Calculations on CsTmS₂ in R3̄m, No. 166 with r2SCAN+rVV10 yield a crystal density of 5.48 g/cm^3 and an E_hull (compound itself excluded from the hull) of -94 meV per atom.
Calculations on Cs₆Te₂S in Immm, No. 71 with DFT-PBE yield a crystal density of 3.60 g/cm^3, an E_hull (compound itself excluded from the hull) of 11 meV per atom and a cohesive energy (E_coh) of 2.38 eV/atom.